Within rVV10, the ordered MgSe₀.₈Te₀.₂ (1 0 0) surface [I-4m2] (4.3-Å-thick slab) is found to have an electron affinity χ of 3.5 eV. The (100) surface of Hg3Zn2Te5 [C2] (15.0 Å film) was studied in optB88-vdW, where its electron affinity χ equals 4.5 eV. Within LDA, a (1 1 0)-oriented surface of Ge (germanium) [P4₂/mnm] (H-passivated thin film, t = 9.2 Å) is found to have an electron affinity χ of 3.7 eV. the RbLiCdS₂ (0 1 0) surface [C2/m] (4.2-Å-thick slab) was studied in HISS, where its electron affinity χ equals 2.0 eV. Within LDA, a 2D sheet of At₂Br [C2] (4-layer stack) is found to have an electron affinity χ of 5.5 eV. Within PBEsol+D3(BJ), the NaCdSbS₃ (1 1 0) surface [C2/c] (8.5-Å-thick slab) is found to have an electron affinity χ of 4.1 eV. Within HSE06@PBE, the (100) surface of Mg2SSe [Pmmn] (9.4 Å film) is found to have an electron affinity χ of 3.5 eV. Within HSE06, the Ag₂GeSiS₄ (0 1 0) surface [Pmn2₁] (12.8-Å-thick slab) is found to have an electron affinity χ of 3.4 eV.